bare tungsten(110), reaction Hf(NMe2)4 → C8H23HfN4* + H* (by C-H scission; Hf(NMe2)4 = tetrakis(dimethylamido)hafnium) at a full inhibitor layer of (diethylamino)trimethylsilane (bound by SiMe3(NEt2) → SiC7H18N* + ½ H2; 2.0 per nm²), 1.48 nm² slab cell, gas phase at 10 Pa
functional: transition-state theory on optB88-vdW//r²SCAN+rVV10
remark: not checked against measurements; an unconfirmed saddle; the inhibitors move aside, over an unknown barrier; with estimated vibrations
log10 kr (reverse reaction, kr in s⁻¹) at 250 °C: 6.5
log10 of the reactive uptake coefficient at 250 °C: -14.0

bare TiN(100) slab, reaction MoCl5 → MoCl4* + Cl* at a full inhibitor layer of bis(dimethylamino)dimethylsilane (bound by SiMe2(NMe2)2 → SiC4H12N* + C2H6N*; 1.1 per nm²), 1.78 nm² slab cell, gas phase at 10 Pa
functional: transition-state theory on rev-vdW-DF2//r²SCAN+rVV10
remark: not checked against measurements; from a constrained structure, not a true saddle; other bonds change too; with estimated vibrations
log10 kr (reverse reaction, kr in s⁻¹) at 400 °C: 13.1
log10(forward TOF / s⁻¹) at 400 °C, without the back reaction: 4.1

amorphous Al2O3 surface with an OH density of 7.2 nm⁻², reaction [CH3O3S]* + MoCl5 → Cl* + [CH3O3S]MoCl4 at a full inhibitor layer of methanesulfonic acid (bound by MeSO3H + OH* → CH3SO3* + H2O; 3.6 per nm²), 1.11 nm² slab cell, gas phase at 10 Pa
functional: transition-state theory on HSE06-D3(BJ)//r²SCAN+rVV10
remark: not checked against measurements; from a constrained structure, not a true saddle; in the adsorbed product the ligand only bridges to the surface; one patch of a glass that a learned potential made; the slab has a lower form; the true top may be higher; with estimated vibrations
log10 kr (reverse reaction, kr in s⁻¹) at 400 °C: 6.0

amorphous HfO2 surface with an OH density of 6.7 nm⁻², reaction O-H* + HfCp(NMe2)3 → O-Hf(C5H5)(NMe2)2* + HNMe2 (HfCp(NMe2)3 = (cyclopentadienyl)tris(dimethylamido)hafnium), 1.19 nm² slab cell, gas phase at 10 Pa
functional: transition-state theory on HSE06-D3(BJ)//r²SCAN+rVV10
remark: r2SCAN+rVV10 missed its lab check on sticking probabilities; a lower path may exist; one patch of a glass that a learned potential made
log10 kr (reverse reaction, kr in s⁻¹) at 250 °C: 8.2
log10 of the reactive uptake coefficient at 250 °C: 0.0

amorphous Si3N4 functionalized with fluorine at 4.3 atoms/nm² and NH at 4.3 groups/nm², reaction N-H* + HfCp(NMe2)3 → N-Hf(C5H5)(NMe2)2* + HNMe2 (HfCp(NMe2)3 = (cyclopentadienyl)tris(dimethylamido)hafnium), 1.16 nm² slab cell, gas phase at 10 Pa
functional: transition-state theory on r²SCAN+rVV10
remark: this method missed its lab check on sticking probabilities; crowded by its periodic images; its edge-sharing tetrahedra may be unusually reactive; one patch of a glass that a learned potential made; other bonds change too; the slab has a lower form
log10 kr (reverse reaction, kr in s⁻¹) at 250 °C: 4.3
log10 of the reactive uptake coefficient at 250 °C: -6.4

bare ruthenium(0001), reaction RuO4 → RuO3* + O* at a full inhibitor layer of bis(dimethylamino)dimethylsilane (bound by SiMe2(NMe2)2 → SiC6H17N2* + ½ H2; 1.9 per nm²), 1.57 nm² slab cell, gas phase at 10 Pa
functional: transition-state theory on r²SCAN+rVV10
remark: not checked against measurements; from a constrained structure, not a true saddle; other bonds change too; the inhibitors move aside, over an unknown barrier; with estimated vibrations
log10 kr (reverse reaction, kr in s⁻¹) at 250 °C: -1.4

amorphous SiO2 with a methylated surface, used as a model of SiOCH, having 2.8 Si-CH3 and 1.4 OH per square nanometer, reaction O-H* + Ru(PhEt)(Et-chd) → O-Ru(PhEt)(Et-chd·H)* (Ru(PhEt)(Et-chd) = (1-ethyl-1,4-cyclohexadiene)(ethylbenzene)ruthenium) at a full inhibitor layer of acetic acid (bound by AcOH + OH* → C2H3O2* + H2O; 0.7 per nm²), 1.45 nm² slab cell, gas phase at 10 Pa
functional: transition-state theory on ωB97M-V//r²SCAN+rVV10
remark: not checked against measurements; one patch of a glass that a learned potential made; the slab may have a lower form; with estimated vibrations
log10 kr (reverse reaction, kr in s⁻¹) at 250 °C: 4.7